DFT results

Crystal, Space group, Case, Method, Remark, Work function [eV]
Ta3Al, -, "(010) film, about 10 Å thick (on the ordered crystal's own axes), with Si for the outermost Al", HSE12, -, 4.31
MgAuAg3, Cmcm, "(010) surface, 10.4 Å film", DFT (PBEsol), -, 4.32
Ir3Cu2, R-3m, "(10-11) surface plane, film thickness 9.2 Å", hybrid DFT (HSE06), -, 5.06
Ti4Ta4W3, C2/m, "(110) surface plane, film thickness 8.9 Å", DFT (r2SCAN), -, 4.35
MgYPd4Sn2, R-3m, "(10-10) surface, 4.0 Å film", DFT (PBEsol), -, 3.59
SrRhZn, Pnma, "(010) surface plane, film thickness 9.0 Å", hybrid DFT (HSE06), -, 2.99
WCo3Al2, P4/mmm, "(110) surface plane, film thickness 5.8 Å", hybrid DFT (HSE06), -, 4.70
RuNiGeSi, P2_1, "(100) surface plane, film thickness 4.6 Å", DFT (r2SCAN), -, 4.44
Co4Pt4Ni, I4/mmm, "(110) surface plane, film thickness 11.2 Å", DFT (r2SCAN), -, 4.92
LaCoGe2, -, "(001) film, ≈8 Å thick, Co → Ni substitution at the outermost Co sites", hybrid DFT (HSE06), -, 3.96
Nb3WMo2, Cmmm, "(100) surface plane, film thickness 6.8 Å", DFT (r2SCAN), "doubtful: the cells may differ in a second way, such as a distortion that only some of them made, so their differences needn't come from the stated change", 4.66
PtAu, P6_3/mmc, "(10-10) surface plane, film thickness 7.3 Å", DFT (PBEsol), -, 5.58